Q: What does r2SCAN on HSE06 geometries give for Si on Al's site next to Zr on Al's site in wurtzite AlN (P63mc) (charge 0, spin 1, about C1 symmetry, nucleus: Al with 4 N at 1.89 to 1.94 Å, 2.8 Å from the atom with the most spin)?
A: The quadrupole coupling eQVzz/h of ²⁷Al is 3.70 MHz and the net spin on the atom (in its Voronoi cell) is 0.127 electrons.

Q: What does DD-PBE0 on HSE06 geometries give for C on O's site next to interstitial Cu in alpha-Al2O3 (R-3c) (charge +1, spin 1, about C1 symmetry, nucleus: Al with 5 O at 1.83 to 2.03 Å and 1 C at 2.11 Å, 2.11 Å from the atom with the most spin)?
A: The quadrupole coupling eQVzz/h of ²⁷Al is -4.33 MHz and the net spin on the atom (in its Voronoi cell) is 0.061 electrons.